Compound & Symmetry & Case & Functional & E_vac − E_F [eV] \\
\hline
TaW3Mo4 & Immm & (010) surface, 11.2 Å film & r2SCAN+SOC & 4.70 \\